[r²SCAN] Cs2K2HgAs2 in R-3m, neutral As vacancy, 28-atom cell: mean outward shift of the defect site's first shell of neighbours = -1.304 Å, largest shift of a host atom = 1.304 Å
[r²SCAN] HfTiN2 in I41/amd, neutral Hf vacancy, 32-atom cell: mean outward shift of the defect site's first shell of neighbours = 0.054 Å, largest shift of a host atom = 0.126 Å
[r²SCAN] Ti₂TaNbC₄ in Pmmm, neutral point defect V_C (next to 2 Nb, 2 Ta and 2 Ti), 32-site supercell: mean outward shift of the defect site's first shell of neighbours = 0.098 Å, largest shift of a host atom = 0.102 Å
[r²SCAN] Ca₄YSe₅ in I4/mmm, neutral point defect V_Ca (site 2 of 2), 30-site supercell: mean outward shift of the defect site's first shell of neighbours = 0.051 Å, largest shift of a host atom = 0.138 Å
[GGA-PBEsol] Pb₄Cd₃S₅Te₂ in P1, neutral point defect V_S (site 4 of 5), 28-site supercell: mean outward shift of the defect site's first shell of neighbours = -0.165 Å, largest shift of a host atom = 1.229 Å
[HSE06] La2Hf3O9 in I23, neutral Hf vacancy, 28-atom cell: mean outward shift of the defect site's first shell of neighbours = 0.344 Å, largest shift of a host atom = 0.472 Å
[r²SCAN] Pd₃Ge in I4/mcm, neutral point defect V_Ge, 32-site supercell: mean outward shift of the defect site's first shell of neighbours = 0.003 Å, largest shift of a host atom = 0.112 Å
[r²SCAN] Y₅Rh₂Pd in Fmmm, neutral point defect Y_Rh, 32-site supercell: mean outward shift of the defect site's first shell of neighbours = 0.184 Å, largest shift of a host atom = 0.254 Å
[r²SCAN+rVV10] Pt₅Se₆Te₄ in P-1, neutral point defect Pt_Te (site 1 of 2), 30-site supercell: mean outward shift of the defect site's first shell of neighbours = -0.068 Å, largest shift of a host atom = 0.123 Å
[r²SCAN] Ca₃Mg₂Ag in P4/mmm, neutral point defect V_Ca (13-fold site), 24-site supercell: mean outward shift of the defect site's first shell of neighbours = -0.154 Å, largest shift of a host atom = 1.689 Å
[HSE06] HgGa2Se3Te in P1, neutral Ga vacancy (site 2 of 2), 35-atom cell: mean outward shift of the defect site's first shell of neighbours = -0.498 Å, largest shift of a host atom = 0.980 Å
[GGA-PBEsol] NbCo₅ in F-43m, neutral point defect V_Co (6-fold site), 24-site supercell: mean outward shift of the defect site's first shell of neighbours = -0.132 Å, largest shift of a host atom = 0.164 Å
[HSE06] MgHg₃Zn₂S₆ in Cm, neutral point defect V_S (next to 3 Hg and 1 Zn), 36-site supercell: mean outward shift of the defect site's first shell of neighbours = -0.244 Å, largest shift of a host atom = 0.714 Å
[HSE06] Cd₅S₃Se₂ in Imm2, neutral point defect V_Se, 30-site supercell: mean outward shift of the defect site's first shell of neighbours = -0.304 Å, largest shift of a host atom = 0.609 Å
[r²SCAN+D3(BJ)] Hf₄TaSe₁₀ in P-3m1, neutral point defect Hf_Se (site 3 of 5), 45-site supercell: mean outward shift of the defect site's first shell of neighbours = -0.086 Å, largest shift of a host atom = 0.210 Å
[r²SCAN] W₄Mo₃ in C2/m, neutral point defect V_W (site 1 of 2), 28-site supercell: mean outward shift of the defect site's first shell of neighbours = -0.017 Å, largest shift of a host atom = 0.032 Å